- single Cu adatom at a type-A step edge (square microfacet) of Mg(0001): transition-state theory on PBEsol with r²SCAN+rVV10's prefactor (remark: the same calculation in r2SCAN+rVV10 missed its lab check on barriers; the adatom is metastable, as it's lower once it enters or rearranges the surface) edge-diffusion jump rate per path along the base of the step at 25 °C 3600 s⁻¹, edge-diffusion jump rate per path along the base of the step at 100 °C 230000 s⁻¹, edge-diffusion jump rate per path along the base of the step at 250 °C 2.7e+07 s⁻¹, edge-diffusion jump rate per path along the base of the step at 400 °C 3.7e+08 s⁻¹
- single Ag adatom at a type-A step edge (square microfacet) of Cu(111): transition-state theory on r²SCAN+rVV10 (remark: this method missed its lab check on barriers) edge-diffusion jump rate per path along the base of the step at 25 °C 6.5e+08 s⁻¹, edge-diffusion jump rate per path along the base of the step at 100 °C 3.4e+09 s⁻¹, edge-diffusion jump rate per path along the base of the step at 250 °C 2.2e+10 s⁻¹, edge-diffusion jump rate per path along the base of the step at 400 °C 6.3e+10 s⁻¹